DFT results

wurtzite GaN (P63mc), interstitial Ag, charge +2, spin 1/2, about Cs symmetry, nucleus: Ga with 4 N at 1.90 to 2.01 Å and 1 Ag at 2.57 Å, 2.01 Å from the atom with the most spin, mean of 2 alike / DFT-HSE06 / ⁶⁹Ga quadrupolar coupling constant C$_{Q}$: -30.3 MHz / η: 0.76 / atomic spin population (Voronoi partitioning): -0.007 electrons / s-orbital spin population in the atom's PAW sphere: -0.004 electrons / integrated p spin density inside the atomic PAW sphere: -0.010 electrons / integrated d spin density inside the atomic PAW sphere: 0.006 electrons